Q: What does optB86b-vdW give for a 5-layer stack of WS2 in AbA BcB CaC BcB CaC stacking (sites lettered from the bottom, anions in capitals) (remark: not checked against measurements)?
A: The difference in mean electrostatic potential at the atomic sites (layer 2 minus layer 1, counted from the bottom) is -49.6 mV, the difference in mean electrostatic potential at the atomic sites (layer 3 minus layer 2, counted from the bottom) is -56.8 mV, the difference in mean electrostatic potential at the atomic sites (layer 4 minus layer 3, counted from the bottom) is 56.2 mV and the difference in mean electrostatic potential at the atomic sites (layer 5 minus layer 4, counted from the bottom) is -63.9 mV.

Q: What does rev-vdW-DF2 with spin-orbit coupling give for 5-layer MoS<sub>2</sub> with AbA BcB AbA CaC AbA stacking (stacking listed bottom to top, anions in uppercase) (remark: not checked against measurements)?
A: The difference in mean electrostatic potential at the atomic sites (layer 2 minus layer 1, counted from the bottom) is -51.1 mV, the difference in mean electrostatic potential at the atomic sites (layer 3 minus layer 2, counted from the bottom) is 61.4 mV, the difference in mean electrostatic potential at the atomic sites (layer 4 minus layer 3, counted from the bottom) is 61.7 mV and the difference in mean electrostatic potential at the atomic sites (layer 5 minus layer 4, counted from the bottom) is -70.0 mV.

Q: What does r2SCAN+rVV10 give for a 5-layer stack of BN in Ab Ca Ab Ba Ac stacking (stacking listed bottom to top, anions in uppercase) (remark: not checked against measurements)?
A: The difference in mean electrostatic potential at the atomic sites (layer 2 minus layer 1, counted from the bottom) is -90.4 mV, the upward e⁻ transfer (layer 1 → layer 2) is 2.99 ×10¹² cm⁻², the difference in mean electrostatic potential at the atomic sites (layer 3 minus layer 2, counted from the bottom) is 121.7 mV, the upward e⁻ transfer (layer 2 → layer 3) is -3.28 ×10¹² cm⁻², the difference in mean electrostatic potential at the atomic sites (layer 4 minus layer 3, counted from the bottom) is 2.8 mV and the upward e⁻ transfer (layer 3 → layer 4) is 0.02 ×10¹² cm⁻².

Task: estimate the r2SCAN+rVV10 result for 5-layer MoSe<sub>2</sub> with AbA BcB CaC AbA BcB stacking (stacking listed bottom to top, anions in uppercase) (remark: not checked against measurements).
Answer: difference in mean electrostatic potential at the atomic sites (layer 2 minus layer 1, counted from the bottom) -40.5 mV, upward e⁻ transfer (layer 1 → layer 2) 1.42 ×10¹² cm⁻², difference in mean electrostatic potential at the atomic sites (layer 3 minus layer 2, counted from the bottom) -49.5 mV, upward e⁻ transfer (layer 2 → layer 3) 1.51 ×10¹² cm⁻², difference in mean electrostatic potential at the atomic sites (layer 4 minus layer 3, counted from the bottom) -49.9 mV and upward e⁻ transfer (layer 3 → layer 4) 1.51 ×10¹² cm⁻²

Q: What does rev-vdW-DF2 give for a 5-layer stack of WSe2 in AbA BcB CaC AcA CaC stacking (sites lettered from the bottom, anions in capitals) (remark: not checked against measurements)?
A: The difference in mean electrostatic potential at the atomic sites (layer 2 minus layer 1, counted from the bottom) is -42.6 mV, the difference in mean electrostatic potential at the atomic sites (layer 3 minus layer 2, counted from the bottom) is -52.5 mV, the difference in mean electrostatic potential at the atomic sites (layer 4 minus layer 3, counted from the bottom) is -1.2 mV and the difference in mean electrostatic potential at the atomic sites (layer 5 minus layer 4, counted from the bottom) is -9.7 mV.